Task: estimate the HSE06 result for S replacing C in B₄C (tetraboron carbide) (Cm, monoclinic) (2a site, CN = 6 (B), d_avg = 1.74 Å).
Answer: minimum S–B interatomic distance in charge state +2 1.84 Å, sulfur displacement from the lattice site in the +2 charge state 0.09 Å, minimum S–B interatomic distance in charge state 0 1.79 Å, sulfur displacement from the lattice site in the 0 charge state 0.63 Å, minimum S–B interatomic distance in charge state -1 1.78 Å and sulfur displacement from the lattice site in the -1 charge state 0.75 Å

Task: estimate the DD-RSH-CAM result for S on N's site in h-BN (P63/mmc).
Answer: minimum S–B interatomic distance in charge state +1 1.79 Å, sulfur displacement from the lattice site in the +1 charge state 0.75 Å, minimum S–B interatomic distance in charge state 0 1.82 Å, sulfur displacement from the lattice site in the 0 charge state 0.97 Å, minimum S–B interatomic distance in charge state -1 1.86 Å and sulfur displacement from the lattice site in the -1 charge state 1.17 Å